Simulation summary

We ran PBE+SOC on SiGe2 (space group P3m1) (remark: doubtful: it includes the strain energy of another functional's geometry) and found that its ΔEf is 0.04 eV atom⁻¹. We ran GGA-PBE on Fe5Co2 (space group Fmmm) (+2.4% biaxial strain in the (001) plane, other dimensions held) and found that its mean distance to the closest neighbouring atom is 2.477 angstrom, its smallest first-neighbour distance of iron is 2.470 angstrom and its longest Fe bond length in the first coordination shell is 2.523 angstrom.